DFT results

| Compound | System | Method | Remark | Zero-field out-of-plane polarisation of the structure at the film centre, referenced to the cubic fluorite phase [μC cm⁻²] | Electric flux density at the center of the film [μC cm⁻²] | out-of-plane strain at the film center relative to bulk with the same in-plane lattice parameters [%] |
|---|---|---|---|---|---|---|
| (001)-oriented polar orthorhombic Hf0.5Zr0.5O2 (space group Pca2_1) between short-circuited nitrogen-terminated TiN(111) electrodes | 8 cation planes thick, ordered alloy, rock-salt TiN strained to fit the film, abrupt single-domain model, polarization counted from cubic fluorite, with 1/2 H added for each outermost cation at its top interface, polarized away from the top interface | r2SCAN+rVV10 | not checked against measurements; an electrode reconstructed | 76.4 | 82.5 | -1.0 |